Calculated properties

formula, symmetry, functional, G_VRH [GPa], aggregate Young's modulus Y (VRH) [GPa], C11 [GPa], C12 [GPa], C44 [GPa], isotropic Poisson ratio (VRH)
Ba3SiO, Pm-3m, DFT-LDA, 29.04, 72.63, 97.61, 23.99, 24.77, 0.251